Calculated properties

r²SCAN with spin–orbit coupling predicts that Y6FeTe2 (P-62m) has a magnetic anisotropy constant of -0.088 MJ/m³ and a magnetic anisotropy energy of -0.13 meV per magnetic atom.